mBJ gives MgV2O6 [C2/m] (under 4 GPa pressure) a direction-averaged hole mass m_h (harmonic mean) of 2.198 mₑ.
rev-vdW-DF2 gives ZrPbS4 [P3m1] (remark: doubtful: the gap is so narrow that the bands may be inverted) a direction-averaged hole mass m_h (harmonic mean) of 0.793 mₑ.